DFT results

With DFT-r2SCAN, we obtain for orthorhombic Os2NiTa [Ama2, #40] a formation energy from the elements of -0.20 eV/atom. With DFT-HSE06, we obtain for tetragonal Tl4CsF5 [I4, #79] a calculated E_g^dir of 4.07 eV. With DFT-r2SCAN, we obtain for monoclinic Be3MgSi4N8 [P21, #4] a calculated density of 3.23 g cm⁻³ and a crystal binding energy relative to isolated atoms of 5.74 eV/atom. Calculations on AlBF6 [Fm-3m] with DFT-PBE yield a formation energy from the elements of -2.71 eV/atom. With DFT-r2SCAN, we obtain for orthorhombic Ca2SiB7 [Pmc21, #26] a cell volume per atom of 11.6 Å^3/atom. With DFT-PBE, we obtain for triclinic FeMnCs3S4 [P1, #1] a calculated density of 3.41 g cm⁻³ and a crystal binding energy relative to isolated atoms of 3.56 eV/atom. Calculations on Li4SiS4 [Pnma] with DFT-HSE06 yield a calculated E_g of 4.42 eV. With r2SCAN+rVV10, we obtain for tetragonal MoTaLiO6 [P42nm, #102] a calculated E_g^dir of 1.74 eV. Calculations on cubic NbCoSr2O6 [Fm-3m, #225] with DFT-r2SCAN yield a calculated E_g of 1.57 eV. With RPBE, we obtain for CaCu5-type Ni5Th (compare: unasked) a RPBE band gap of 0.00 eV. Experimentally, it has a band gap of 0 eV (Haucke compound, a metal, no gap). With DFT-r2SCAN, we obtain for trigonal SnBiSbO6 [P312, #149] a calculated E_g^dir of 3.18 eV. Calculations on tetragonal Cr3Fe3O8 [P-42m, #111] with r2SCAN+U yield a cell volume per atom of 10.7 Å^3/atom. Calculations on orthorhombic calcium tantalum oxynitride [Pmc21, #26] with DFT-PBE yield a calculated density of 7.07 g cm⁻³, an E_compound − E_competing phases of 12 meV per atom and a crystal binding energy relative to isolated atoms of 6.71 eV/atom. Calculations on trigonal Bi4SrTe4 [P-3m1, #164] with r2SCAN+rVV10 yield a calculated E_g of 0.00 eV. Calculations on tetragonal Mg2BaAs2 [I4/mmm, #139] with DFT-r2SCAN yield a formation energy from the elements of -1.12 eV/atom. With DFT-r2SCAN, we obtain for rhombohedral RuAgF6 [R-3, #148] a highest magnetic moment on any atom of 1.58 μB, a μ_0M of 0.00 T and an energy of the lowest non-ferromagnetic order relative to the ferromagnetic state of -2.5 meV per magnetic atom. Calculations on tetragonal Bi2AgSr [I4/mmm, #139] with r2SCAN+rVV10 yield a formation energy from the elements of -0.49 eV/atom. With DFT-r2SCAN, we obtain for tetragonal PtLiK [P4/nmm, #129] a cell volume per atom of 23.4 Å^3/atom. With DFT-r2SCAN, we obtain for trigonal Sn2Co2Ti [P-3m1, #164] a shear modulus of elasticity of 76 GPa and a tensile modulus of 194 GPa. With r2SCANh, we obtain for rhombohedral GaBiO3 [R3c, #161] a formation energy from the elements of -1.64 eV/atom. Calculations on monoclinic LuLaAg2S4 [P21, #4] with DFT-r2SCAN yield a shear modulus of elasticity of 16 GPa and a tensile modulus of 43 GPa. Calculations on KCuF4 [P4/mbm] with r2SCAN+rVV10 yield a calculated density of 3.67 g cm⁻³ and a crystal binding energy relative to isolated atoms of 3.66 eV/atom. Calculations on hexagonal silver selenide [P63/m, #176] with DFT-r2SCAN yield a calculated E_g of 2.00 eV. In the lab, Ag2Se (β) shows a band gap of 0.07 eV. Calculations on orthorhombic TiFeZnO4 [Imma, #74] with r2SCAN+U yield a net spin moment of 0.00 Bohr magnetons per atom.